First-principles data

Crystal; Symmetry; experimental value; Functional; Heat of formation [eV per atom]
Heusler ScCu2Al; -; -; DFT (r2SCAN); -0.43
BiInO3; Pnma; -; r2SCANh; -1.50
InSi4P; C2, monoclinic; -; DFT (r2SCAN); 0.16
KNaNb2Se4; P-3m1, trigonal; -; r2SCAN+rVV10; -1.19
β-V2N; -; formation enthalpy -264.5 kJ/mol, or -0.9138 eV/atom (298 K); DFT (r2SCAN); -1.09
MoReB; Fmmm, orthorhombic; -; DFT (r2SCAN); -0.31
Ba3ZrS5; P4/mmm, tetragonal; -; r2SCAN+rVV10; -2.25
MoBO3; P-62c; -; DFT (r2SCAN); -2.13
MgHg2ZnTe4; I-42m; -; r2SCAN+rVV10; -0.46
Ruddlesden-Popper Ca3Ti2O7; -; formation enthalpy -4004 kJ/mol, or -3.4582 eV/atom (298 K); DFT (r2SCAN); -3.42
RbInTe2; I4/mcm, tetragonal; -; rev-vdW-DF2; -0.71
MoSiSe2S2; P3m1; -; rev-vdW-DF2; -0.64
TiSn7O16; Cmmm, orthorhombic; -; DFT (r2SCAN); -2.04
ThBiSb; P4/nmm, tetragonal; -; r2SCAN+rVV10; -0.84
CuAsTeSe; P21/m; -; DFT (r2SCAN); -0.05
Zn2AlPTe2; Cmc21, orthorhombic; -; DFT (r2SCAN); -0.57